Formula, Symmetry, System, Theory, Remark, Result
wurtzite gallium mononitride, P6₃mc, "As atom occupying a Ga lattice site, neutral charge state", DFT-PBEsol, -, on-site IFC of As (softest axis) 14.8 eV/Å²; intermediate principal on-site spring constant k_mid of arsenic 14.8 eV/Å²; largest eigenvalue of the on-site force-constant matrix of As 17.9 eV/Å²
zinc-blende GaP, F-43m, "As on Ga's site, charge +2", DFT-r2SCAN, -, diagonal element of the isotropic on-site force-constant matrix of As 12.6 eV/Å²
MgO, Fm-3m, "As on Mg's site, charge +3", DFT-PBEsol, -, diagonal element of the isotropic on-site force-constant matrix of As 33.9 eV/Å²
α-aluminum(III) oxide, -, "interstitial As atom, charge state +3", DFT-r2SCAN, -, on-site IFC of As (softest axis) 37.3 eV/Å²; intermediate principal on-site spring constant k_mid of arsenic 39.5 eV/Å²; largest eigenvalue of the on-site force-constant matrix of As 39.5 eV/Å²
wurtzite aluminium nitride, -, "interstitial As atom, charge state -1", DFT-PBEsol, "rough, as an atom is too loosely held to be harmonic", on-site IFC of As (softest axis) 5.8 eV/Å²; intermediate principal on-site spring constant k_mid of arsenic 24.5 eV/Å²; largest eigenvalue of the on-site force-constant matrix of As 31.8 eV/Å²
c-boron nitride, -, "As atom occupying a B lattice site, charge state +2", DFT-PBEsol, "from a small supercell, whose images affect the defect strongly", diagonal element of the isotropic on-site force-constant matrix of As 51.2 eV/Å²
beta-trisilicon tetranitride, -, "As atom occupying a N lattice site, N Wyckoff site 6h, neutral charge state, As displaced from the site on relaxation", DFT-HSE06, its small supercell probably lowers the symmetry, on-site IFC of As (softest axis) 9.9 eV/Å²; intermediate principal on-site spring constant k_mid of arsenic 23.2 eV/Å²; largest eigenvalue of the on-site force-constant matrix of As 34.9 eV/Å²
beta-carborundum, -, "As atom occupying a Si lattice site, charge state +1", DFT-r2SCAN, -, diagonal element of the isotropic on-site force-constant matrix of As 28.6 eV/Å²
wurtzite zinc monoxide, P6₃mc, "As atom occupying a Zn lattice site, charge state +3", DFT-PBEsol, -, on-site IFC of As (softest axis) 38.4 eV/Å²; intermediate principal on-site spring constant k_mid of arsenic 40.5 eV/Å²; largest eigenvalue of the on-site force-constant matrix of As 40.5 eV/Å²
zinc-blende aluminum monophosphide, -, "As atom occupying an Al lattice site, charge state +2", DFT-HSE06, -, diagonal element of the isotropic on-site force-constant matrix of As 14.1 eV/Å²
ZnInGaO₄ (IGZO), R3m, "As atom occupying a Zn lattice site, ordered host, defect in charge state +1", DFT-r2SCAN, -, on-site IFC of As (softest axis) 18.0 eV/Å²; intermediate principal on-site spring constant k_mid of arsenic 18.3 eV/Å²; largest eigenvalue of the on-site force-constant matrix of As 21.5 eV/Å²